Computed values

Compound & System & Method & Remark & Electric quadrupole coupling constant C_Q of the O-17 nucleus [MHz] \\
\hline
amorphous Ga-Zn-O with Ga:Zn = 2:1 & O atom (bonded to 2 Ga and 1 Zn; 3.14 Å from the defect) at an O vacancy holding one H (charge -1; as H on metal; the missing O was bonded to 3 Ga; nearest metals Ga at 1.5 Å, Ga at 1.7 Å, Ga at 2.1 Å, Zn at 3.6 Å and Ga at 3.6 Å) & LAK on r²SCAN geometries & such values missed their lab check; a learned potential made the glass; metals trap two of the electrons & 4.49 \\